Calculated properties

Within r²SCAN, Sc5AsSe4 [I4/m] is found to have a crystallographic density Dx of 5.01 g/cm3, an E_hull (compound itself excluded from the hull) of 14 meV/atom, an atomisation energy per atom of 5.10 eV/atom and a DOS(EF) of 0.59 per eV per atom.
the barium gold sulfide BaAu2S2 [I4_1/amd] was studied in Boltzmann equation in r2SCAN+rVV10, where its fraction of the phonon thermal conductivity carried by interband tunneling at 300 K (r2SCAN BTE) equals 9.81 %, its ratio of largest to smallest principal lattice thermal conductivity at 300 K from the phonon Boltzmann equation at the r²SCAN level equals 1.91, its lowest directional κL at 300 K (r2SCAN, phonon BTE) equals 0.93 W/(m·K), its average phonon broadening relative to mode frequency at 300 K from the BTE with the r2SCAN functional equals 2.19 % and its directionally averaged lattice thermal conductivity κL at 300 K from the r2SCAN phonon BTE equals 1.50 W/(m·K).